Computed values

When a Sn-for-In substitution (SnIn) (site 2 of 2) in La9In3N2 (P-3m1, trigonal) (1 in 6) is calculated with PBEsol, the substitution energy is -0.74 eV. When a neutral missing Ag atom (VAg) (next to 4 Ag, 5 Hf and 1 Pd) in Hf2PdAg3 (P4mm, tetragonal) (24-atom cell, from the pure elements) is calculated with r2SCAN+SOC, the formation energy is 1.40 eV. When K4ZnSb2 (R-3m, rhombohedral) is calculated with HSE06, the calculated smallest direct gap is 1.512 eV. When a thin (010)-oriented layer of Hf2CuGe (about 8 Å thick (on the ordered crystal's own axes)) is calculated with r²SCAN, the work function is 3.71 eV. We ran rVV10 on a Cu-for-Mn substitution (CuMn) in Mn2GeBr6 (C2/m, monoclinic) (1 in 8) (remark: doubtful: it relaxed to a cell whose proportions differ from the given one's by over 8%) and found that its substitution energy is 1.45 eV. We ran PBEsol on RuSn (Pm-3m, cubic) and found that its calculated band gap is 0.00 eV. We ran HSE06 on Ga substituting for Pt in Pt2Al3 (P-3m1) (1 in 18) and found that its density of states within about 0.4 eV of the Fermi level is 0.126 states/eV per atom. We ran LDA on a thin (110)-oriented layer of MnCo2Al (about 10 Å thick) and found that its density of states within about 0.2 eV of the Fermi level is 1.006 states/eV per atom, its spin polarisation near the Fermi level is 34.11 % and its largest spin moment on one atom is 3.024 μB. When a (100) slab of PbSn4Se5 (C2/m, monoclinic) (6.1 Å film) is calculated with PBEsol (remark: doubtful: the cells may differ in a second way, such as a distortion that only some of them made, so their differences needn't come from the stated change), the surface energy is 0.44 J/m². We ran r²SCAN on Ti5Si (Cmmm, orthorhombic) and found that its volume is 16.1 Å³ per atom. When V substituting for Ga in delafossite CuGaO2 (R-3m) (25% V) is calculated with PBEsol, the calculated gap between filled and empty levels is 0.000 eV. We ran PET-OMat-S (machine-learned potential) on MoPt6Ni5 (Immm, orthorhombic) and found that its formation energy is -0.17 eV per atom. When the (100) surface of BaCuBSe3 (C2/m) (5.1 Å film) is calculated with HSE06, the calculated smallest direct gap is 1.879 eV. We ran r²SCAN on LiAc2FeO6 (Fm-3m, cubic) (remark: not the ground state) and found that its largest spin moment on one atom is 2.465 μB. We ran PET-OMat-S (machine-learned potential) on Co4GaSe8 (F-43m) and found that its lowest optical phonon at the zone centre (negative if imaginary) is 94.03 cm⁻¹. When a Zn-for-Ag substitution (ZnAg) in Au4Ag (I4/m, tetragonal) (16.7% Zn) is calculated with r²SCAN, the density of states within about 0.4 eV of the Fermi level is 0.261 states/eV per atom. When Ag substituting for Mg in Mg3Y3PtPd2 (P31m) (1 in 9) is calculated with r2SCAN+SOC, the density of states within about 0.4 eV of the Fermi level is 0.659 states/eV per atom. When Na2LiMoO3F3 (R3, rhombohedral) is calculated with HSE06 (remark: doubtful: the cell and its end members may not have kept one structure), the energy of mixing from Na3MoO3F3 and Li3MoO3F3 in the R3 structure is 6.908 meV/atom. When the (100) surface of Mg2Ag2In (P4/mbm) (11.3 Å film) is calculated with BLYP, the work function is 3.44 eV. We ran PBEsol on a (100) slab of Ni7Si3 (C2/m, monoclinic) (6.0 Å film) (remark: doubtful: the average over energy may be far from the value at the Fermi level itself, and can even change the other way) and found that its density of states within about 0.2 eV of the Fermi level is 0.691 states/eV per atom. We ran r2SCAN+D3(BJ)-ATM on a Cd-for-Zn substitution (CdZn) in ZnInPS (R3m, rhombohedral) (1 in 7) and found that its substitution energy is 0.08 eV. We ran WC+SOC on a (0001) slab of C40 NbGe2 (13.5 Å film) and found that its density of states within about 0.2 eV of the Fermi level is 0.671 states/eV per atom. We ran HSE12 on an Ag-for-Pt substitution (AgPt) (next to 1 Au, 10 Pt and 1 Sn) in Pt4AuSn (P2_1/m, monoclinic) (1 in 16) and found that its density of states within about 0.4 eV of the Fermi level is 0.268 states/eV per atom. We ran LDA on RbKAuAs (Ama2, orthorhombic) and found that its calculated widest gap near the Fermi level is 0.915 eV and its calculated gap between filled and empty levels is 0.915 eV. We ran HSE06 on a (11-20) slab of ZnGa4As4S (R3m, rhombohedral) (7.9 Å film) and found that its mean distance to the nearest neighbour is 2.392 Å, its distance between the film's outermost nuclei is 6.593 Å and its shortest distance between two atoms is 2.247 Å. When a Hf-for-In substitution (HfIn) in AuIn2 (Fm-3m, cubic) (12.5% Hf) is calculated with LDA (VWN), the density of states within about 0.4 eV of the Fermi level is 0.425 states/eV per atom. When a (100) slab of ScAlO3 perovskite (Pnma, orthorhombic) (5.2 Å film) is calculated with r²SCAN, the ionization potential is 6.16 eV. When a neutral missing Al atom (VAl) (next to 8 Ru) in Ru4Al3B2 (P4/mmm, tetragonal) (36-atom cell) is calculated with N12, the density of states within about 0.4 eV of the Fermi level is 0.441 states/eV per atom. We ran LDA on P substituting for Te (site 2 of 2) in In4Te2SeS (R3m) (1 in 8) and found that its calculated gap between filled and empty levels is 0.000 eV. We ran PBEsol on a neutral Ga antisite on the Si site (GaSi) (site 2 of 2) in CuGaSi2O6 (R3, rhombohedral) (40-atom cell, from the pure elements) and found that its formation energy is 2.17 eV. When Ba3RaTe4 (Pm-3m, cubic) is calculated with PET-MAD-S 1.6 (machine-learned potential), the bulk modulus is 28 GPa. When Sr2Ag4SnGe3 (P-4m2) is calculated with r²SCAN, the lattice constant a is 4.450 Å and the lattice constant c is 11.40 Å.